DFT results

With RPBE at r2SCAN's lattice, we obtain for the Ga_Hf–C_O pair in HfZrO4 (HZO) (Pc) (polar o-phase, alternating Hf/Zr (001) layers, q = +1, 4-coordinate O site, defect point group C1) a ⟨d(C–O)⟩ over 2 O neighbors of the defect C of 1.479 angstrom.